r²SCAN+rVV10 predicts that La$_8$As$_3$Te$_4$Se (R$\bar{3}$m, no. 166) has a centre of gravity of the occupied As 4p states with respect to the Fermi energy of -2.69 eV, a Te 5s electron count per atom (filled states) of 1.6, a centre of gravity of the occupied Te 5s states with respect to the Fermi energy of -11.97 eV, a Te 5p electron count per atom (filled states) of 4.4, a centre of gravity of the occupied Te 5p states with respect to the Fermi energy of -3.67 eV and a Se 4p electron count per atom (filled states) of 4.5.

r²SCAN+rVV10 gives In$_3$Bi$_2$ (C2/c, no. 15) a centre of gravity of the occupied Bi 6p states with respect to the Fermi energy of -2.67 eV.